Calculations on the etch step (*N)2SiF2 + H2O(g) → (*N)SiF2(OH) + *NH (H2O breaking the Si-N back bond; once the site has reacted with 1 HF; the site also has a dative bond to *NH2) on (0001) surface of β-Si3N4 terminated by F (6.0 nm⁻²) and NH (6.0 nm⁻²) (1.50 nm² cell) with HSE06-D3(BJ)//r²SCAN+rVV10 (remark: r2SCAN+rVV10 missed its lab check on barriers; a higher saddle may lie on the way; a lower path may exist; other bonds change too) yield a reverse barrier of 1.86 eV.
With r2SCAN, we obtain for a threefold-coordinated Si atom with one dangling bond and three Si neighbours, near the interface between SiO2 and Si(001) (model no. 3) (0.8 Å into the Si from interface 2, total charge 0, reaction: Si• + HCl → Si-Cl + H) (remark: one path at one site in one model; the released atom ends up bonded, not free; may include a change elsewhere in the stack; not checked against measurements) a reverse barrier of 1.10 eV.
Calculations on the reaction O-SiH(NMe2)2* + O3 → O-SiH(NMe2)(NMeCH2-OOOH)* (oxidant's insertion; following O-H* + SiH(NMe2)3 → O-SiH(NMe2)2* + HNMe2; the grafted Si is bonded to one O of the surface) on α-cristobalite SiO2(101) with 4.9 single silanols per nm² (1.63 nm² cell) with RPBE//r²SCAN+rVV10 (remark: not checked against measurements; a higher saddle may lie on the way; one determinant describes ozone poorly; the saddle covers only a later part of the step; the saddle covers only part of the step; the saddle may be that of another motion) yield a reverse barrier of 0.81 eV.
Calculations on a Ge dangling bond (backed by two Si and one Ge) near the interface of SiO2 on relaxed Si0.75Ge0.25(001) (0.9 Å into the Si0.75Ge0.25 from interface 1, total charge 0, reaction: Ge• + NH3 → Ge-NH2 + H) with HISS (remark: one path at one site in one model; the bonds that change differ from those named; the released atom ends up bonded, not free; not checked against measurements) yield a reverse barrier of 0.12 eV.
Calculations on the etch step *AlF + HF(g) → *AlF-F + H (on 1 N) (HF splitting its H-F bond) on AlN(0001), with three F for every four top Al atoms (at a site with one Al that starts bonded to F at 1.67, N at 1.91, N at 1.93 and N at 1.93 Å, 1.00 nm² cell) with r²SCAN+rVV10 (remark: not checked against measurements; a higher saddle may lie on the way; the polar slab has an unscreened field; the saddle covers only a later part of the step; the saddle covers only part of the step) yield a reverse barrier of 0.79 eV.
Calculations on the reaction O-Ti(OiPr)3* + H2O → O-Ti(OH)(OiPr)2* + iPrOH (co-reactant's ligand exchange; following O-H* + Ti(OiPr)4 → O-Ti(OiPr)3* + iPrOH; the grafted Ti is bonded to one O and one OH of the surface) on hydroxylated anatase TiO2(001), with 4.7 terminal OH per nm² (1.28 nm² cell) with r²SCAN+rVV10 (remark: this method missed its lab check on barriers; a higher saddle may lie on the way; a lower path may exist; other bonds change too; the saddle covers only a later part of the step; the saddle covers only part of the step) yield a reverse barrier (from the adsorbed products) of 0.03 eV.